First-principles data

The point defect Fe(Zn) in wurtzite-kesterite Ag2ZnSiS4 was studied in r2SCAN with HSE06 band edges, where its (+1/0) level relative to the valence band maximum equals 0.84 eV, its (+1/0) level's depth below the conduction band minimum equals 2.11 eV, its (0/-1) level relative to the valence band maximum equals 2.58 eV and its (0/-1) level's depth below the conduction band minimum equals 0.38 eV.